Sc4ZrO(11-1) slab (C2/c, no. 15) / r2SCAN / surface formation energy 1.52 J/m^2
Pb2OSe(001) slab (P21/m, no. 11) / r2SCAN / surface formation energy 0.13 J/m^2
SrCaSn (Pnma), (112) surface / r2SCAN / surface formation energy 0.72 J/m^2
CaIn5O8(01-12) slab (R-3m, no. 166) / r2SCAN / surface formation energy 0.70 J/m^2
Sb3S4Cl(40-1) slab (C2/m, no. 12) / r2SCAN / surface formation energy 0.05 J/m^2
ordered FeGe0.5Si0.5(001) slab (P4/mmm, no. 123), no spin / r²SCAN+rVV10 / surface formation energy 1.71 J/m^2
Ba3ZrRu2O9(10-10) slab (P63/mmc, no. 194) / r2SCAN / surface formation energy 1.20 J/m^2
tetragonal barium magnesium disilicate(102) slab / r2SCAN / surface formation energy 1.03 J/m^2